Simulation summary

Pd4SeS7 (space group P3m1) | vdW-DF-C09 (remark: doubtful: it includes the strain energy of another functional's geometry) | mixing enthalpy with respect to P-3m1 PdSe2 and P-3m1 PdS2: 3.008 meV atom⁻¹
CdHg2STe2 (space group Imm2) | PBEsol (remark: without LO-TO splitting) | highest optical phonon frequency at Γ: 235 1/cm
Pt3Si (space group C2/m), Sn substituting for Si, 1 in 8 | r2SCAN | unit-cell parameter a: 7.800 Å | b-axis lattice constant: 7.849 Å | c-axis lattice parameter: 5.437 Å | avg. dopant–NN distance (6 neighbors): 2.623 Å | relative variation of the volume per atom: 1.522 %
CuI3 (copper iodide) (space group P-1), neutral vacancy on the Cu sublattice, supercell size: 32 atoms, chemical potential limit: Cu-rich | r2SCAN | formation enthalpy: 0.9 eV
Mn-Fe-Co compound Mn2FeCo (space group R3m) | MEAM (force field) | lowest zone-center optical phonon frequency (negative if imaginary): 76.58 1/cm
Ru-Pt-Ni-Al compound RuPt2Ni2Al5 (space group P4mm) | PBEsol | elastic constant C33: 261.7 GPa | elastic constant C44: 106.7 GPa | Poisson's ratio from the Hill-averaged bulk and shear moduli: 0.328 | longitudinal wave velocity of the polycrystalline aggregate: 5.557 km s⁻¹ | polycrystalline transverse sound velocity: 2.814 km s⁻¹ | Debye characteristic temperature from elastic data: 398.7 K
Zr-Ru-Cu compound Zr5Ru4Cu (space group P4/mmm), (110) surface, 9.1 Å thin film | WC (remark: doubtful: it includes the strain energy of another functional's geometry) | E_surf: 2.3 J/m²
TiAsS4 (space group P2/m), sheet, layer number N = 1 | TASK | workfunction: 6.0 eV
Al6N5As (space group R3), Ge substituting for As, 1 in 4 | r2SCAN | unit-cell parameter a: 5.653 Å | c-axis lattice parameter: 15.62 Å | avg. dopant–NN distance (4 neighbors): 2.306 Å | relative variation of the volume per atom: 0.115 %
Mg-Sn-Bi compound Mg6Sn5Bi (space group C2/m), Zn substitutional on Sn (site 3 of 3), sublattice concentration 1/10 | BEEF-vdW (remark: doubtful: it includes the strain energy of another functional's geometry) | energy of substitution: 0.1 eV
Sc6Ga2N (scandium gallium nitride) (space group Fm-3m) | PBEsol | Poisson's ratio from the Hill-averaged bulk and shear moduli: 0.220 | longitudinal wave velocity of the polycrystalline aggregate: 6.188 km s⁻¹ | polycrystalline transverse sound velocity: 3.709 km s⁻¹ | Debye characteristic temperature from elastic data: 464.3 K
Ti-Cu compound Ti3Cu4 (space group I4/mmm), Cd substitutional on Ti (10-fold site), sublattice concentration 1/15 | HSE06 | DOS near E_F (about ±0.4 eV): 0.333 states/eV per atom | DOS spin polarization near E_F: -4.12 % | net μ_spin per cell: 0.974 Bohr magnetons | maximum spin magnetic moment on a single atom: 0.293 Bohr magnetons
La6Co2N (lanthanum cobalt nitride) (space group C2/m), (110) surface, 14.9 Å thin film | BEEF-vdW (remark: doubtful: it includes the strain energy of another functional's geometry) | E_surf: 0.7 J/m²
Ca3UO6 (space group R-3), neutral H interstitial, 40-atom cell | r2SCAN | calculated largest gap near E_F: 2.255 eV | calculated energy separation between the highest filled and lowest empty states: 0.000 eV
MgHgS2 (space group Cm), (010) surface, 6.2 Å film | SCAN+rVV10 (remark: doubtful: it includes the strain energy of another functional's geometry) | E_surf: 0.6 J/m²
Al (space group R-3m), (11-20) surface, 11.4 Å thin film | vdW-DF-cx (remark: doubtful) | DOS near E_F (about ±0.2 eV): 0.393 states/eV per atom
Ca-Pd-Ga compound Ca2Pd2Ga (space group C2/c) | r2SCAN | ΔE_f: -0.8 eV per atom
Sc3ZnAl3Ge2 (scandium zinc aluminum germanide) (space group P-62m), (10-10) surface, 5.9 Å thin film | HSE06 | DOS near E_F (about ±0.2 eV): 0.288 states/eV per atom
La-Ag-Cu compound La2AgCu, (110) film, thickness: approx. 8 Å | v2-sregTM | workfunction: 3.1 eV
Pd-Zn compound Pd2Zn5, (100) film, thickness: approx. 13 Å | GAM | DOS near E_F (about ±0.2 eV): 0.366 states/eV per atom
Cs3RbNa2As2 (cesium rubidium sodium arsenide) (space group P3m1), (11-20) surface, 10.8 Å thin film | r2SCAN | E_surf: 0.3 J/m²
BaMnN3 (barium manganese nitride) (space group Cmcm) | MACE-MPA-0 (machine-learned potential) (remark: doubtful: the cell is unstable against strain in DFT) | B_0: 73 GPa
Si2Te2I (space group P-1), Ge substitutional on Si (next to 1 Si and 3 Te), sublattice concentration 1/12 | rVV10 | energy of substitution: 0.1 eV
Zr-Cu-Sn compound ZrCuSn (space group P31m) | HSE06 | DOS near E_F (about ±0.4 eV): 0.340 states/eV per atom
Ta-Mo compound Ta2Mo (space group P-3m1) | MACE-MPA-0 (machine-learned potential) | volume: 17 Å³ per atom
NaMg2InSe4 (space group I-42m), (100) surface, 6.2 Å film | r2SCAN+D3(BJ) | E_vac − E_VBM: 5.6 eV
InAl2Ga3PAs5 (space group Cm) | PET-OMat-S (machine-learned potential) | ΔE_f: -0.4 eV per atom
TiBiSe2 (titanium bismuth selenide) (space group P-6m2), (11-20) surface, 5.2 Å thin film | PBEsol | DOS near E_F (about ±0.2 eV): 0.348 states/eV per atom | maximum spin magnetic moment on a single atom: 0.000 Bohr magnetons
Hf4C3Ge (space group P6_3/mmc), neutral vacancy on the C sublattice (site 1 of 2), calculated in a cell of 48 atoms | r2SCAN | DOS near E_F (about ±0.4 eV): 0.253 states/eV per atom
GaB2As2Sb (space group Cm), neutral interstitial F, supercell size: 30 atoms, reference: pure elements | LDA (remark: doubtful: it includes the strain energy of another functional's geometry) | formation enthalpy: -2.5 eV
Y8AuGe5 (yttrium gold germanide) (space group I-4) | r2SCAN | unit-cell parameter a: 8.826 Å | c-axis lattice parameter: 8.910 Å
Ba-Cd-Bi compound Ba2CdBi2 (space group Cmc2_1), (100) surface, 5.0 Å thin film | HSEsol | electron affinity: 1.7 eV